Calculated properties

According to HSE06, an O vacancy near the interface of nitrided SiO2 on 4H-SiC(11-20) (d = 3.4 Å from interface 1 into a-SiO2, local coordination 2 × Si) (remark: one site in one model; shallow levels aren't counted) has a stable charge state across the 4H-SiC band gap of 0.00 e.